First-principles data

aqueous species BiF5²⁻, distorted SPY-5, singlet; ωB97M-V/SMD//B3LYP-D4 with no outer waters; lowest Bi–F WBI: 0.35; Bi–F Wiberg bond index (highest value): 0.47